amorphous In-Ga-Zn oxide (In:Ga:Zn = 2:1:3), O atom (bonded to 2 Ga and 1 Zn; 3.17 Å from the defect) at an O vacancy (charge +2; the missing O was bonded to 2 Ga and 1 Zn; nearest metals Ga at 1.4 Å, Zn at 2.2 Å, Ga at 2.5 Å, Zn at 2.7 Å and Zn at 2.8 Å)
functional: LAK on r2SCAN geometries
remark: such values missed their lab check; a learned potential made the glass; includes a lasting rearrangement of the glass
¹⁷O quadrupolar coupling constant C_Q: -2.98 MHz

amorphous In-Ga-Zn oxide (In:Ga:Zn = 2:1:1), In atom (bonded to 6 O; 3.05 Å from the defect) at interstitial H (charge -1; as a hydroxyl; nearest metals Ga at 2.2 Å, Zn at 2.3 Å, In at 2.4 Å, In at 3.0 Å and In at 3.0 Å)
functional: DFT-r2SCAN
remark: not checked against measurements; a learned potential made the glass; it may ionize in a larger cell; metals trap two of the electrons, and in HSE06 such forms are almost never as stable as charge +1; without the cell's charged background, about 0.2 eV higher per unit of positive charge; with the core hole its sign may differ
initial-state In 1s core-level binding energy shift relative to the In average in the defect-free film: -0.39 eV
defect-induced initial-state shift in the In 1s binding energy of the same atom: 0.24 eV